First-principles data

Formula, Space group, Case, Method, Cubic anharmonicity of the forces at classical thermal amplitudes as a percentage of the harmonic term, Four-phonon share of heat-carrying phonon scattering in per cent, Tunnelling contribution as a percentage of thermal conductivity
Ho2O3, Ia-3, at 600 K, r2SCAN meta-GGA, 20, 5, 14
NaCu2O2, Pnma, at 300 K, r2SCAN meta-GGA, 22, 10, 3
hexagonal close-packed Re, -, at 600 K, r2SCAN meta-GGA, 17, 26, 0.00
monoclinic SrBOF3, No. 14, at 300 K, r2SCAN meta-GGA, 13, 13, 18
orthorhombic LaIrO3, No. 62, at 300 K, r2SCAN meta-GGA, 18, 6, 5
trigonal Sc2C, No. 164, at 300 K, r2SCAN meta-GGA, 16, 3, 0.00
D011 NiAl3, -, at 600 K, r2SCAN meta-GGA, 24, 9, 15
orthorhombic YCuMnTe3, No. 63, at 300 K, r²SCAN+rVV10, 22, 9, 7